DFT results

With r2SCAN+rVV10, we obtain for F replacing N at the 180° (21-30) DW in wurtzite-phase GaN (an IDB* with a kink every 2½ cells, whose step moves those kinks, charge +2, one defect per 87 Å² of wall) a shortest bond of F (at its best place at the wall) of 2.09 Å, a Bader charge of F (at its best place at the wall) of -0.83 e, a shortest bond of F (in its preferred domain) of 2.17 Å and a Bader charge of F (in its preferred domain) of -0.83 e.